Simulation summary

Sc6AlN7 (C2/m) by PBE (remark: without LO-TO splitting) → maximum zone-center phonon frequency (no LO-TO splitting) 631 cm⁻¹